DFT results

Formula & Symmetry & Case & Functional & Remark & Energy of formation [eV] \\
\hline
CSi7 & P-4m2, No. 115 & neutral C vacancy, supercell of 32 atoms, under carbon-rich conditions & PBE & doubtful: it includes the strain energy of another functional's geometry & 0.59 \\